Calculated properties

* Cu3AsSe2S2 [C2]: r2SCANh volume 19.6 Å³/atom
* Sc2MoO6 [P42/mnm]: HSE06 calculated least direct gap 3.08 eV
* CaPdTeO6 [P-31c]: r2SCAN energy of formation -1.52 eV/atom
* Ba3Ir(CN)3 [P63/m]: HSE06 calculated least direct gap 1.74 eV, calculated band gap with spin-orbit coupling 1.15 eV
* NiAuBi2(10-11) [P-3m1], spin polarization neglected: r2SCAN+rVV10 surface energy 0.90 J/m2
* Fe2CoAl [Immm]: r2SCAN energy of formation -0.24 eV/atom
* Cu16Zn8Sn7RuS32 [Cm]: r2SCANh energy of formation -0.59 eV/atom
* Mn5FeCo6 [Cmmm]: r2SCAN largest atomic moment 3.07 μB, magnetisation 2.14 T, size of the spin polarisation at Fermi level 83 %, lead of parallel spins over the best other order 26 meV per magnetic atom
* HfRe2 [P63/mmc]: r2SCAN bulk modulus 276 GPa
* ZnAl2Se2S2 [C2]: G₀W₀@r2SCAN (with r2SCAN's spin-orbit coupling added) calculated least direct gap by G0W0 with spin-orbit coupling 4.23 eV, calculated excess of the least direct gap over the band gap by G0W0 with spin-orbit coupling 0.03 eV
* Gd3BiO3(20-1) [C2/m]: r2SCAN+rVV10 surface energy 1.11 J/m2
* α-LiAlO2: r2SCAN energy of formation -2.97 eV/atom; vs observed: LiAlO2 (phase not stated): formation enthalpy -1188.7 kJ/mol (298 K)
* Be2SnSiAs4 [I-4], Pb on Be's site: the study of a defect (r2SCAN, against HSE06's band edges) defect's formation energy in mid-gap, under the growth that favours it 1.84 eV, defect's formation energy in mid-gap on its cheapest site, under the growth that favours it 1.84 eV
* Ga2SiTe [I-42d], point defect Sb_Si: a hydrogen-like model (on r2SCAN's band mass) (remark: a hydrogen-like estimate) defect's donor level by HSE06, below the conduction-band bottom 0.01 eV, defect's deepest level by HSE06, from the nearer band edge 0.01 eV
* AgGa2 [P4/mmm]: r2SCAN+rVV10 density 7.76 g/cm³, energy above competing phases 53 meV/atom, cohesive energy 3.04 eV/atom, states at Fermi level 0.30 per eV per atom
* Ni2BeSi [Fm-3m]: r2SCAN density 6.55 g/cm³, energy above competing phases -26 meV/atom, cohesive energy 4.96 eV/atom, states at Fermi level 0.39 per eV per atom
* InGa7Sb8 [F-43m], point defect Ni_Ga: r2SCAN+rVV10, against HSE06's band edges defect's acceptor level, above the valence-band top 0.13 eV, defect's deepest level, from the nearer band edge 0.13 eV
* Sc2BiSe [R-3m]: PBEsol energy of formation -1.19 eV/atom
* LiTaO2 [P63/mmc], neutral point defect V_O: r2SCAN with the RPA's correction energy of a vacancy of O with the RPA's correction 6.01 eV
* Hg2InBr [Cmcm]: r2SCAN+rVV10 volume 28.3 Å³/atom
* PrPdSb [P63/mmc], (10-12) surface: r2SCAN work function 3.39 eV
* ZrSi2 [P6422]: r2SCAN mean energy of a set of vacancies 2.27 eV
* HgCd4Te5(11-20) [R3m]: r2SCAN+rVV10 semilocal electron affinity 4.74 eV, semilocal ionisation energy 5.36 eV
* Ta4GeB(102) [P4/mcc]: r2SCAN (remark: on (102), next to Ta) energy of H2O's fragments side by side in r2SCAN -3.67 eV
* α-NaAlO2: r2SCAN+rVV10, averaged at 300 K mean hole mass 3.02 mₑ
* Pd5HgP(112) [P4/mmm]: r2SCAN surface energy 1.25 J/m2
* Sr2Pb(AsO4)2 [R-3m]: r2SCAN density 6.01 g/cm³, energy above competing phases 5 meV/atom, cohesive energy 4.84 eV/atom
* Co4Pd3(001) [I4/mmm]: r2SCAN surface energy 1.61 J/m2
* SrCaPb [Pnma]: r2SCAN density-of-states mass of the electrons 0.41 mₑ, density-of-states mass of the holes 0.86 mₑ, mean hole mass in r2SCAN 0.40 mₑ, electrons' least distance to the next band, among the states near their edge 0.35 eV, electron mass in the lightest direction 0.11 mₑ, electron mass in the heaviest direction 0.83 mₑ
* InAsTe3 [R3m]: vdW-DF-cx volume 28.6 Å³/atom
* LiSr2Ga7(011) [C222]: r2SCAN (remark: on (011), next to Ga, Li and Sr) energy of H2's fragments side by side in r2SCAN -0.80 eV
* Ca2InPN4 [Pmn21]: G0W0 with spin-orbit coupling calculated band gap 2.29 eV